[MACE-MPA-0 (machine-learned potential)] CuBiO3 in Pnma, No. 62 (remark: without LO-TO splitting): top optical phonon = 516 cm-1
[rVV10] BiTeSe4 in P-1 (remark: without LO-TO splitting): top optical phonon = 189 cm-1
[MACE-MPA-0 (machine-learned potential)] TiCrAlC in P-6m2, No. 187 (remark: without LO-TO splitting): top optical phonon = 578 cm-1
[PET-OMat-S (machine-learned potential)] Mg3Se2Te in Cc, No. 9 (remark: without LO-TO splitting): top optical phonon = 283 cm-1
[PET-MAD-S 1.6 (machine-learned potential)] Ca3PtAl3Sn2 in P-62m (remark: without LO-TO splitting): top optical phonon = 307 cm-1
[SevenNet-l3i5 (machine-learned potential)] MnFe4PtNi4 in P4mm (remark: doubtful: it relaxed to a cell whose proportions differ from the given one's by over 8%; without LO-TO splitting): top optical phonon = 441 cm-1
[PET-MAD-S 1.6 (machine-learned potential)] Ti6ZnTe2 in P-62m, No. 189 (remark: without LO-TO splitting): top optical phonon = 311 cm-1
[PET-MAD-S 1.6 (machine-learned potential)] YPtPdIn in F-43m, No. 216 (remark: without LO-TO splitting): top optical phonon = 172 cm-1
[PBEsol] MgAg3Zn3 in P6_3/m, No. 176 (remark: without LO-TO splitting): top optical phonon = 257 cm-1
[MACE-MPA-0 (machine-learned potential)] LiZnPO4 in I-4 (remark: without LO-TO splitting): top optical phonon = 950 cm-1
[PBEsol] Rb2CaSn2Se4 in C2/m (remark: without LO-TO splitting): top optical phonon = 213 cm-1
[PET-MAD-S 1.6 (machine-learned potential)] PdAuAgCu in P4mm, No. 99 (remark: without LO-TO splitting): top optical phonon = 206 cm-1